Calculated properties

At the DFT-r2SCAN level, a Zn atom (bonded to 5 O and 1 H; to 6 O without the defect; 1.87 Å from the defect) at an O vacancy holding one H (charge -1; as H on metal; the missing O was bonded to 1 Ga and 3 Zn; nearest metals Ga at 1.6 Å, Zn at 1.6 Å, Ga at 2.0 Å, Ga at 3.2 Å and Ga at 3.3 Å) in amorphous In-Ga-Zn oxide (In:Ga:Zn = 1:3:2) (remark: such values missed their lab check; a learned potential made the glass; it may ionize in a larger cell; metals trap two of the electrons, and in HSE06 such forms are almost never as stable as charge +1) shows a quadrupole coupling C_Q of ⁶⁷Zn of 10.5 MHz and a field-gradient asymmetry η of 0.46.
According to ωB97M-V//ωB97X-D3(BJ), the formation of the MgCl⁺/Br⁻ ion pair in electron collisions with free MgClBr molecules (remark: not checked against measurements) has a thermochemical threshold energy at 0 K of 8.50 eV.
According to transition-state theory on r2SCAN+rVV10, the reaction GaMe3 → C3H8Ga* + H* (by C-H scission; GaMe3 = trimethylgallium) at a full inhibitor layer of butanethiol (bound by BuSH → C4H9S* + ½ H2; 5.9 per nm²), less one molecule per cell, on clean (110) facet of Mo (lateral cell area 1.54 nm², under 10 Pa of gas) (remark: not checked against measurements; assumes that the H is carried off; from a constrained structure, not a true saddle; other bonds change too; the top may be a constrained point on the way into the layer; with estimated vibrations) has a log10 of the net rate per site in s⁻¹, ignoring competing reactions (150 °C) of -8.4, a log10 of the net rate per site in s⁻¹, ignoring competing reactions (250 °C) of -6.8 and a log10 of the net rate per site in s⁻¹, ignoring competing reactions (350 °C) of -5.7.
According to LAK on r2SCAN geometries, an O atom (bonded to 1 Ga and 2 Zn; 3.43 Å from the defect) at interstitial H (charge -1; as a hydroxyl; nearest metals Zn at 2.5 Å, Zn at 2.5 Å, Zn at 2.6 Å, Zn at 2.8 Å and Zn at 3.0 Å) in amorphous indium gallium zinc oxide with an atomic ratio of In:Ga:Zn = 1:3:6 (remark: such values missed their lab check; a learned potential made the glass; it may ionize in a larger cell; metals trap two of the electrons, and in HSE06 such forms are almost never as stable as charge +1) has a quadrupole coupling C_Q of ¹⁷O of 5.21 MHz.